Calculated properties

| Crystal | Case | Functional | Remark | ¹⁷O C_Q [MHz] |
|---|---|---|---|---|
| amorphous InGaZnO4 | O atom (bonded to 3 In; 1.56 Å from the defect) at an O vacancy holding two H (charge +2; as one H on metal and a hydroxyl; the missing O was bonded to 1 In, 1 Ga and 1 Zn; nearest metals Zn at 1.9 Å, Ga at 2.0 Å, In at 2.5 Å, Ga at 2.7 Å and Ga at 3.1 Å) | LAK on r2SCAN geometries | such values missed their lab check; a learned potential made the glass; the sign means little, as η is near 1 | -1.37 |